{"formula": "AlMg2Y3", "sg": "P4/mmm", "xc": "r²SCAN", "calculated E_gap [eV]": 0.00}
{"formula": "BaCaAg2Bi2", "sg": "C2/m", "xc": "PET-OMat-S (machine-learned potential)", "average volume per atom [A^3/atom]": 30.5}
{"formula": "Cu2Sc3Zn3", "sg": "P-62m", "xc": "DFT-LDA", "N(E) within ~0.2 eV of EF [states/eV per atom]": 0.897}
{"formula": "As3Ga3InSb", "sg": "Amm2", "xc": "M06", "calculated E_gap [eV]": 0.17}
{"formula": "Ge3MoSiTi", "sg": "C2", "case": "-1.5% (010) biaxial strain", "xc": "r²SCAN", "lowest q = 0 optical phonon frequency ν_opt (minus sign if imaginary) [cm⁻¹]": 124.7}
{"formula": "As4BaCo2Rh2Sr", "sg": "C222", "xc": "GGA-PBEsol", "N(E) within ~0.4 eV of EF [states/eV per atom]": 0.739, "Voigt–Reuss–Hill shear modulus [GPa]": 39.99, "Young's modulus (Voigt–Reuss–Hill average) [GPa]": 103.7, "max. Γ phonon freq. (computed cell) [cm⁻¹]": 281.2, "SrRhCoAs2–BaRhCoAs2 mixing energy (I-4m2 endmembers as reference) [meV atom⁻¹]": 5.325, "isotropic Poisson ratio (VRH)": 0.297}
{"formula": "Cu2In", "sg": "Cmcm", "xc": "MS-B86bl", "N(E) within ~0.2 eV of EF [states/eV per atom]": 0.277}
{"formula": "KAlS2", "sg": "R-3m", "xc": "DD-r2SCANH", "calculated min. direct gap [eV]": 4.847}
{"formula": "Mo2WRuCN", "sg": "C2", "xc": "r²SCAN", "N(E) within ~0.4 eV of EF [states/eV per atom]": 0.631, "max. Γ phonon freq. (computed cell) [cm⁻¹]": 767.7, "Mo3RuCN–W3RuCN mixing energy (Imm2 endmembers as reference) [meV atom⁻¹]": 20.54}
{"formula": "Mg3ZnO4", "sg": "Cmmm", "case": "-1% biaxial strain in the (001) plane", "xc": "r²SCAN", "maximum first-shell bond length around oxygen [Å]": 2.128, "lattice strain Δd/d0 of the (001) planes [%]": 0.541}
{"formula": "Al2As5Ga3", "sg": "I-4m2", "case": "at the lattice parameters of Ga3Al2P5", "xc": "r²SCAN", "average nearest-neighbor distance [Å]": 2.365, "mean distance between the arsenic site and the 4 closest atoms [Å]": 2.366}
{"formula": "Br6InMnV", "sg": "P312", "xc": "SevenNet-l3i5 (machine-learned potential)", "average volume per atom [A^3/atom]": 31.6}